{"formula": "GaAl2N3", "sg": "Imm2", "case": "-0.75% uniaxial strain along [001]", "xc": "r2SCAN", "a-axis lattice constant [Å]": 3.130, "unit cell dimension b [Å]": 9.389, "length of lattice vector c [Å]": 4.376, "density [g/cc]": 4.280, "average nearest-neighbor distance [Å]": 1.895, "shortest Ga–X distance (X in the first shell) [Å]": 1.946}
{"formula": "SrY2F8", "sg": "C2/m", "case": "-1.5% uniaxial strain along [001]", "xc": "r2SCAN", "a-axis lattice constant [Å]": 6.904, "unit cell dimension b [Å]": 10.28, "length of lattice vector c [Å]": 4.141, "density [g/cc]": 4.817, "average nearest-neighbor distance [Å]": 2.272, "shortest Sr–X distance (X in the first shell) [Å]": 2.535}
{"formula": "ZrTiMo2N2", "sg": "Pm", "xc": "r2SCAN", "a-axis lattice constant [Å]": 4.832, "unit cell dimension b [Å]": 3.026, "length of lattice vector c [Å]": 5.294, "density [g/cc]": 7.706, "average nearest-neighbor distance [Å]": 2.107, "cell angle beta (conventional cell) [°]": 91.87}
{"formula": "PbSi4C", "sg": "Imm2", "xc": "r2SCAN", "remark": "doubtful: the k-mesh, or the interpolation on it, may be too coarse", "a-axis lattice constant [Å]": 3.469, "length of lattice vector c [Å]": 17.13, "shortest C–X distance (X in the first shell) [Å]": 1.963, "maximum distance from C to its first-shell neighbors [Å]": 1.963}
{"formula": "Ba2CuO2F2", "sg": "I4/mmm", "xc": "r2SCAN", "a-axis lattice constant [Å]": 3.909, "length of lattice vector c [Å]": 14.64, "density [g/cc]": 6.060, "average nearest-neighbor distance [Å]": 2.386, "shortest F–X distance (X in the first shell) [Å]": 2.708, "maximum distance from F to its first-shell neighbors [Å]": 2.885}
{"formula": "ScTiP", "sg": "P4/nmm", "xc": "r2SCAN", "a-axis lattice constant [Å]": 3.752, "length of lattice vector c [Å]": 7.080, "density [g/cc]": 4.124, "average nearest-neighbor distance [Å]": 2.656}
{"formula": "Cs2K2Mg4SbAs3", "sg": "I4mm", "case": "-1.5% biaxial strain in the (001) plane", "xc": "HSE06", "a-axis lattice constant [Å]": 6.507, "length of lattice vector c [Å]": 17.39, "density [g/cc]": 3.554, "average nearest-neighbor distance [Å]": 3.002, "shortest Sb–X distance (X in the first shell) [Å]": 2.869, "maximum distance from Sb to its first-shell neighbors [Å]": 2.869}
{"formula": "Sc2ZrGaN", "sg": "P4/mmm", "xc": "r2SCAN", "a-axis lattice constant [Å]": 4.354, "length of lattice vector c [Å]": 4.445, "density [g/cc]": 5.218, "average nearest-neighbor distance [Å]": 2.367}
{"formula": "WMo2S5Te", "sg": "P3m1", "case": "+0.5% biaxial strain in the (0001) plane", "xc": "r2SCAN+D3(BJ)", "a-axis lattice constant [Å]": 3.242, "length of lattice vector c [Å]": 18.86, "density [g/cc]": 6.420, "average nearest-neighbor distance [Å]": 2.444, "shortest Mo–X distance (X in the first shell) [Å]": 2.397, "maximum distance from Mo to its first-shell neighbors [Å]": 2.694}
{"formula": "Cu2HgPbS4", "sg": "I-42m", "xc": "r2SCAN", "a-axis lattice constant [Å]": 5.628, "length of lattice vector c [Å]": 11.21, "density [g/cc]": 6.200, "average nearest-neighbor distance [Å]": 2.371, "shortest S–X distance (X in the first shell) [Å]": 2.299, "maximum distance from S to its first-shell neighbors [Å]": 2.604}
{"formula": "CoSi", "sg": "Pnma", "case": "+0.5% uniaxial strain along [010]", "xc": "r2SCAN", "a-axis lattice constant [Å]": 5.243, "unit cell dimension b [Å]": 2.907, "length of lattice vector c [Å]": 5.972, "density [g/cc]": 6.351, "average nearest-neighbor distance [Å]": 2.265, "shortest Co–X distance (X in the first shell) [Å]": 2.265, "experiment": "unstrained CoSi (P213): density 6.582 g/cm³ (X-ray)"}
{"formula": "Pb4SnSTe4", "sg": "R-3m", "case": "-1% biaxial strain in the (10-10) plane", "xc": "HSE06", "a-axis lattice constant [Å]": 4.524, "length of lattice vector c [Å]": 54.64, "density [g/cc]": 7.739, "average nearest-neighbor distance [Å]": 3.139, "shortest S–X distance (X in the first shell) [Å]": 3.014, "maximum distance from S to its first-shell neighbors [Å]": 3.055}
{"formula": "MgAg2GeTe4", "sg": "I-42m", "xc": "HSE06", "a-axis lattice constant [Å]": 6.341, "length of lattice vector c [Å]": 12.78, "density [g/cc]": 5.319, "average nearest-neighbor distance [Å]": 2.683}
{"formula": "Ti3Pt3GeSi2", "sg": "Imm2", "xc": "r2SCAN", "a-axis lattice constant [Å]": 4.166, "unit cell dimension b [Å]": 12.50, "length of lattice vector c [Å]": 5.895, "density [g/cc]": 9.276, "average nearest-neighbor distance [Å]": 2.525}
{"formula": "LiAgGa2Te4", "sg": "I-4", "xc": "HSE06", "a-axis lattice constant [Å]": 6.366, "length of lattice vector c [Å]": 12.00, "density [g/cc]": 5.224, "average nearest-neighbor distance [Å]": 2.671, "shortest Li–X distance (X in the first shell) [Å]": 2.750, "maximum distance from Li to its first-shell neighbors [Å]": 2.750}
{"formula": "AuIn2SnBi", "sg": "P3m1", "xc": "r2SCAN", "a-axis lattice constant [Å]": 4.541, "length of lattice vector c [Å]": 7.662, "density [g/cc]": 9.156, "average nearest-neighbor distance [Å]": 2.873}